DFT results

1. NiCu6Al7 (P2/m, No. 10): PBEsol volume 12.7 Å³/atom
2. HoLa2O4Cl (P4/mmm, No. 123): PBEsol volume 17.7 Å³/atom